At the transition-state theory on HSE06-D3(BJ)//r2SCAN+rVV10 level, the reaction H2O(g) → OH* + H* (dissociative adsorption; OH goes to the In atom and H to the Sb atom) at two bonded surface atoms (bare In and bare Sb) on unpassivated clean InSb(110) surface (lateral cell area of 1.80 nm²) (remark: r2SCAN+rVV10 missed its lab check on barriers) shows a log rate (base 10, s⁻¹ per free site) with the gas at 1 Torr as the initial state, at 300 °C of -5.7, a log rate (base 10, s⁻¹ per free site) with the gas at 1 Torr as the initial state, at 400 °C of -4.4, a log rate (base 10, s⁻¹ per free site) with the gas at 1 Torr as the initial state, at 500 °C of -3.4, a log10 k (s⁻¹) for barrier crossing from the adsorbed state, 300 °C of -1.3, a log10 k (s⁻¹) for barrier crossing from the adsorbed state, 400 °C of 0.8 and a log10 k (s⁻¹) for barrier crossing from the adsorbed state, 500 °C of 2.3.